DFT results

Calculations on a (0 1 0) slab of Ag2BaTe2 (Pnma, orthorhombic) (6.9 Å film) with HISS yield a calculated Eg^dir of 1.754 eV. With HSEsol, we obtain for the (010) surface of CsMgTlTe2 (C2/m) (7.0 Å film) a calculated Eg^dir of 2.347 eV. With DFT-r2SCAN, we obtain for a (11-20) slab of NbTa2HfN4 (P3m1, trigonal) (6.0 Å film) a density of electronic states g(E) within roughly 0.2 eV on either side of the Fermi level of 0.497 states/eV per atom. With DFT-PBEsol, we obtain for the neutral point defect V_Hf in ZrHfAsP (P-6m2, hexagonal) (32-atom cell) a density of electronic states g(E) within roughly 0.4 eV on either side of the Fermi level of 0.373 states/eV per atom. Calculations on a sheet of manganese disulfide (MnS2) (R-3m, rhombohedral) (1 layer) with PBEsol+DMFT yield a long-time d-shell moment in the paramagnet (maximum over sites) of 2.947 μ_B and a maximum short-time (τ = 0) d-shell moment of 3.212 μ_B. With DFT (LDA), we obtain for the point defect Pb_In in In2Sc2La2O (I4/mmm, tetragonal) (1 in 10) a density of electronic states g(E) within roughly 0.4 eV on either side of the Fermi level of 0.704 states/eV per atom. Calculations on Bi3Pt4SbAs4 (R3, rhombohedral) with DFT (LDA) yield an average volume per atom of 20.6 Å3/atom. With DFT-r2SCAN, we obtain for CoFe (P-6m2) an a of 2.468 Å and a unit-cell edge length c of 4.309 Å. With DFT-r2SCAN, we obtain for the point defect As_S (site 1 of 2) in Ni3Cs2S4 (P63/mmc, hexagonal) (1 in 16) a substitution energy E_sub of 1.54 eV. With Hartree-Fock, we obtain for the point defect N_O (3-fold site) in Na2Te2O7 (Imma, orthorhombic) (1 in 28) a total magnetization of the cell of 1 μ_B and a largest single-site spin moment (m_max) of 0.719 μ_B. With WC, we obtain for a (1 1 0) slab of AuLaSrGe (F-43m, cubic) (7.9 Å film) a work function of 2.62 eV. Calculations on Ga3Ca3Si (P-1, triclinic) with HLE17 yield a density of electronic states g(E) within roughly 0.4 eV on either side of the Fermi level of 0.516 states/eV per atom. Calculations on Cd substituting for Pd in CaPd4Sn2 (I4/mcm) (1 in 16) with r2SCAN+D3(BJ)-ATM (remark: doubtful: it includes the strain energy of another functional's geometry) yield a substitution energy E_sub of 0.92 eV. Calculations on the point defect K_Li in ilmenite-type lithium niobate (1 in 8) with DFT-r2SCAN yield an a of 5.273 Å, a unit-cell edge length c of 14.65 Å, a mean dopant–neighbour distance over the 6 closest atoms of 2.479 Å and a change in cell volume per atom of 5.573 %. With PBEsol+DMFT, we obtain for the point defect Fe_Ru in layered perovskite distrontium ruthenate (1 in 5) a long-time d-shell moment in the paramagnet (maximum over sites) of 4.583 μ_B and a maximum short-time (τ = 0) d-shell moment of 4.625 μ_B. Calculations on a (11-20) slab of SnInY4C2 (P-6m2, hexagonal) (3.6 Å film) with DFT-PBEsol yield a density of electronic states g(E) within roughly 0.2 eV on either side of the Fermi level of 0.456 states/eV per atom. Calculations on the (100) surface of Ba5Mg (C2/m) (13.6 Å film) with DFT-HSE06 yield a work function of 2.39 eV. With PET-OMat-S (machine-learned potential), we obtain for InAu2 (I4/mcm, tetragonal) a VRH shear modulus G of 22.62 GPa, an E_Hill of 61.81 GPa, a second-order elastic constant C11 of 127.8 GPa, a second-order elastic constant C12 of 77.47 GPa, a second-order elastic constant C13 of 57.70 GPa and a second-order elastic constant C33 of 81.75 GPa. With r2SCAN+SOC, we obtain for Ag2SrSbAs (P4/nmm, tetragonal) (remark: doubtful) a density of electronic states g(E) within roughly 0.2 eV on either side of the Fermi level of 0.404 states/eV per atom. With DFT-HSE06, we obtain for Rh4Ru (C2/m, monoclinic) a density of electronic states g(E) within roughly 0.4 eV on either side of the Fermi level of 0.916 states/eV per atom. Calculations on CoSr2O2Cl2 (I4/mmm, tetragonal) with DFT-PBEsol yield a spin polarisation near the Fermi level of -79.99 % and a largest single-site spin moment (m_max) of 2.023 μ_B. Calculations on a (1 0 0) slab of MnBaAs2O8 (C2/m, monoclinic) (12.1 Å film) with DFT-r2SCAN (remark: not the ground state) yield a VBM depth below vacuum of 6.89 eV. With PBEsol+D3, we obtain for AlLaSiO5 (C2/c, monoclinic) a heat of formation of -3.25 eV per atom. With DFT-HSE06, we obtain for a neutral In vacancy (site 6 of 8) in In8P5As3 (P3m1) (48-atom cell) (remark: doubtful: the moment doesn't fit the electron count, so bands are partly filled on this k-mesh) a calculated max. energy gap near EF of 0.207 eV, a calculated ε(lowest unoccupied) − ε(highest occupied) of 0.000 eV, a total magnetization of the cell of 2 μ_B and a largest single-site spin moment (m_max) of 0.378 μ_B.